DFT results

compound, system, theory, remark, thermochemical threshold energy at 0 K [eV]
gas-phase electron-impact dissociative ionization FeCl₂(CO)₂ + e⁻ → CO⁺ + FeCl₂(CO) + 2e⁻, -, ωB97M-V//ωB97X-D3(BJ), not checked against measurements, 14.71
gas-phase dissociative electron attachment e⁻ + GeCl3(OSiMe3) → GeCl3⁻ + OSiMe3, -, ωB97M-V//ωB97X-D3(BJ), not checked against measurements, 0.52
the gas-phase dissociative electron attachment e⁻ + CF3CN → CF3C⁻ + N, parent molecule: trifluoroacetonitrile, B2GP-PLYP-D3(BJ)//ωB97X-D3(BJ), not checked against measurements, 6.70
gas-phase dissociative ionization e⁻ + GeH2(py) → GeH2⁺ (as loosely held pieces) + pyridine + 2 e⁻, py: pyridine, CCSD(T)//ωB97X-D3(BJ), not checked against measurements, 9.95